Simulation summary

With optB86b-vdW, we obtain for TaSSe (P6_3mc) (remark: doubtful: it includes the strain energy of another functional's geometry) a formation energy from the elements of -1.01 eV/atom.